Simulation summary

formula & symmetry & system & functional & remark & result & expt. \\
\hline
Pd9Fe & P-6m2, hexagonal & - & EAM (force field) & - & lowest zone-center optical phonon frequency (negative if imaginary) 25.37 cm^-1 & - \\
LiAg7 & Fm-3m & - & DFT-LDA & - & lattice constant a 7.960 Å; density 10.03 g/cm³; nearest-neighbor distance averaged over all atoms 2.814 Å; shortest Ag–X distance (X in the first shell) 2.814 Å; longest Ag–neighbour distance in the first coordination sphere 2.814 Å & - \\
Sn2CO6 & C222, orthorhombic & under 12 GPa & DFT (PBE) & doubtful & hole effective mass (harmonic mean over directions) 3.863 m₀ & - \\
TaTiO4 & Pmn2_1, orthorhombic & (100) in-plane biaxial strain of +2% & PET-OMat-S (machine-learned potential) & - & volume per atom 12 Å^3/atom & - \\
Sb2Te2S & R3m, rhombohedral & - & DFT-LDA & doubtful: it includes the strain energy of another functional's geometry & formation energy from the elements -0.2 eV atom⁻¹ & - \\
SiWO5 & I4mm, tetragonal & under 5 GPa & DFT (PBEsol) & - & lattice constant a 4.901 Å; c 8.378 Å; density 4.817 g/cm³; nearest-neighbor distance averaged over all atoms 1.705 Å; shortest Si–X distance (X in the first shell) 1.682 Å; longest Si–neighbour distance in the first coordination sphere 1.701 Å & - \\
AlInN2 & P3m1, trigonal & - & HSE06 hybrid DFT & - & calculated bandgap energy 1.2 eV & Al0.5In0.5N (alloy, wurtzite, P63mc): optical gap = 2.56 eV (film, sputtered on sapphire, degenerate n-type 10^20-10^21 cm-3, Burstein-Moss shifted) \\
SnGe2Si5 & P3m1, trigonal & under 4 GPa & SCAN & - & calculated bandgap energy 0.0 eV & - \\
NbWO4 & I-4m2 & - & DFT (PBEsol) & - & formation energy from the elements -2.2 eV atom⁻¹ & - \\
Si2GeN4 & P21/m & +1.2% shear strain between [100] and [010] & DFT (PBE) & - & hole effective mass (harmonic mean over directions) 1.151 m₀; strain energy per atom 0.415 meV atom⁻¹; shear stress 0.977 GPa & - \\
NbW2 & I4/mmm, tetragonal & - & rSCAN & - & D(E) averaged from about 0.2 eV below to about 0.2 eV above E_F 0.373 states/eV per atom; mean magnitude of the group velocity on the Fermi surface 8.485 10⁵ m/s & - \\
KH2PO3Te & Cm, monoclinic & [010] axis strained uniaxially by +2.4% & r2SCAN meta-GGA & - & lattice constant a 6.618 Å; b lattice parameter 6.601 Å; c 6.405 Å; density 3.090 g/cm³; nearest-neighbor distance averaged over all atoms 1.551 Å; shortest H–X distance (X in the first shell) 1.015 Å & - \\
OsMoTa2 & Fm-3m, cubic & (001) in-plane biaxial strain of +3% & DFT (PBEsol) & - & volume per atom 17 Å^3/atom & - \\
FeCoPt2 & Cmmm & +1.5% shear strain between [001] and [010] & r2SCAN meta-GGA & - & nearest-neighbor distance averaged over all atoms 2.648 Å; shortest Fe–X distance (X in the first shell) 2.653 Å; longest Fe–neighbour distance in the first coordination sphere 2.710 Å & - \\
GaCuSSe & Cc, monoclinic & - & SevenNet-0 (machine-learned potential) & - & formation energy from the elements -0.5 eV atom⁻¹ & - \\
CdSiCTe & P3m1, trigonal & - & BLYP & - & D(E) averaged from about 0.2 eV below to about 0.2 eV above E_F 0.275 states/eV per atom; mean magnitude of the group velocity on the Fermi surface 3.182 10⁵ m/s & - \\